At the PBE+D3(BJ) level, W2Ta2Se7Te in P3m1, trigonal shows a density of states within about 0.4 eV of the Fermi energy of 0.370 states/eV per atom. According to DFT (LDA), Co2CuS4 in Fd-3m, cubic (at 1.5 GPa) has a density of states within about 0.4 eV of the Fermi energy of 0.483 states/eV per atom. According to DFT-PBE, Co2W2CS in Pmn21, orthorhombic (+2% uniaxial strain along [010]) has a density of states within about 0.4 eV of the Fermi energy of 0.600 states/eV per atom, an E_strain of 0.096 meV/atom and an axial stress under uniaxial loading (tensile positive) of 0.815 GPa. According to DFT-PBE, Li13Sn5 in P-3m1 (+0.8% uniaxial strain along [1-100]) has a density of states within about 0.4 eV of the Fermi energy of 0.184 states/eV per atom. According to DFT (LDA), Mo2Ta2Se7Te in P3m1, trigonal has a density of states within about 0.4 eV of the Fermi energy of 0.365 states/eV per atom. According to DFT-r2SCAN, TaSTe in F-43m, cubic (on the lattice of ReSTe) (remark: doubtful) has a density of states within about 0.4 eV of the Fermi energy of 0.637 states/eV per atom. At the DFT-PBE level, ZrHfN2 in C2/m, monoclinic shows a density of states within about 0.4 eV of the Fermi energy of 0.317 states/eV per atom and an energy measured from that of the C2/m ordering with an unlike-pair fraction of 50% of -5.265 meV/atom. At the DFT (LDA) level, WSnS2Se2 in P3m1, trigonal shows a density of states within about 0.4 eV of the Fermi energy of 0.265 states/eV per atom. At the DFT (LDA) level, VWO4 in Pnc2, orthorhombic shows a density of states within about 0.4 eV of the Fermi energy of 0.640 states/eV per atom, a spin polarization near the Fermi level of -1.31 % and a maximum local spin moment of 0.773 Bohr magnetons. According to PBE+D3(BJ), Ti4S5Se3 in P3m1, trigonal (P3m1 order with 15% unlike pairs) has a density of states within about 0.4 eV of the Fermi energy of 0.402 states/eV per atom and an energy measured from that of the P3m1 ordering with an unlike-pair fraction of 25% of -7.992 meV/atom. According to PW91, D023 MnPd3 in I4/mmm (no spin) has a density of states within about 0.4 eV of the Fermi energy of 2.029 states/eV per atom. According to revPBE, HfZrMo4N6 in R3 has a density of states within about 0.4 eV of the Fermi energy of 0.423 states/eV per atom. At the DFT-PBE level, BiSn2Au7Ag2 in P3m1, trigonal shows a density of states within about 0.4 eV of the Fermi energy of 0.274 states/eV per atom. According to DFT-PBEsol, spinel Co2NiO4 in Fd-3m, cubic has a density of states within about 0.4 eV of the Fermi energy of 0.628 states/eV per atom, a spin polarization near the Fermi level of -53.18 % and a maximum local spin moment of 1.228 Bohr magnetons. At the DFT-PBE level, Nb6TaC7 in R-3m, rhombohedral (+3% uniaxial strain along [11-20]) shows a density of states within about 0.4 eV of the Fermi energy of 0.377 states/eV per atom, an E_strain of 13.79 meV/atom and an axial stress under uniaxial loading (tensile positive) of 12.98 GPa. According to DFT-PBEsol, orthorhombic MoGe2 (+3% uniaxial strain along [001]) has a density of states within about 0.4 eV of the Fermi energy of 0.167 states/eV per atom. According to DFT-r2SCAN, Sn2Si4CGe5 in Cm, monoclinic (at 6 GPa) has a density of states within about 0.4 eV of the Fermi energy of 0.100 states/eV per atom. According to vdW-DF2, NbMo3Se8 in Pmm2 (-1.5% biaxial strain in the (001) plane) (remark: doubtful) has a density of states within about 0.4 eV of the Fermi energy of 0.276 states/eV per atom. At the PW91 level, AlB2As2P in P3m1, trigonal shows a density of states within about 0.4 eV of the Fermi energy of 0.106 states/eV per atom. According to DFT-PBEsol, WMoC in Pnc2 (+3% uniaxial strain along [100]) has a density of states within about 0.4 eV of the Fermi energy of 0.516 states/eV per atom, an E_strain of 13.19 meV/atom and an axial stress under uniaxial loading (tensile positive) of 11.61 GPa. According to DFT-PBEsol, SnInCuO4 in Pmc21, orthorhombic has a density of states within about 0.4 eV of the Fermi energy of 0.198 states/eV per atom. According to DFT-r2SCAN, lacunar spinel AlMo4S8 in F-43m, cubic (remark: doubtful: the average over energy may be far from the value at the Fermi level itself, and can even change the other way) has a density of states within about 0.4 eV of the Fermi energy of 0.334 states/eV per atom and a spin polarization near the Fermi level of -45.88 %. According to WC, PbGe5 in C2/m, monoclinic (+3% uniaxial strain along [100]) has a density of states within about 0.4 eV of the Fermi energy of 0.205 states/eV per atom and an axial stress under uniaxial loading (tensile positive) of 2.233 GPa. At the DFT-PBEsol level, Nb3ZrSi2C6 in P3m1, trigonal shows a density of states within about 0.4 eV of the Fermi energy of 0.294 states/eV per atom. At the DFT (LDA) level, Ti3NbSe8 in P-4m2, tetragonal (at 1 GPa) (remark: doubtful) shows a density of states within about 0.4 eV of the Fermi energy of 0.672 states/eV per atom and a spin polarization near the Fermi level of 17.64 %. At the DFT (LDA) level, Cu6SbAsSe8 in Amm2, orthorhombic (+1.5% biaxial strain in the (001) plane, other dimensions held) shows a density of states within about 0.4 eV of the Fermi energy of 0.421 states/eV per atom. At the DFT-PBE level, Ag8LuRbSb4 in C2/m, monoclinic shows a density of states within about 0.4 eV of the Fermi energy of 0.219 states/eV per atom. According to DFT (LDA), GaPdLiF6 in P-31c, trigonal has a density of states within about 0.4 eV of the Fermi energy of 0.557 states/eV per atom. At the vdW-DF-C09 level, Mo3Ti3C2O4 in P-3m1, trigonal (remark: doubtful: the average over energy may be far from the value at the Fermi level itself, and can even change the other way) shows a density of states within about 0.4 eV of the Fermi energy of 0.526 states/eV per atom. According to LAK, In3SbBi2 in Pmm2, orthorhombic (+2% biaxial strain in the (001) plane) (remark: doubtful) has a density of states within about 0.4 eV of the Fermi energy of 0.272 states/eV per atom. According to DFT-PBEsol, RuCo2NiSi8 in Cmmm (at 5 GPa) has a density of states within about 0.4 eV of the Fermi energy of 0.313 states/eV per atom. At the DFT-r2SCAN level, Ni2GeSi in P21/m (+2% biaxial strain in the (001) plane, other dimensions held) shows a density of states within about 0.4 eV of the Fermi energy of 0.272 states/eV per atom.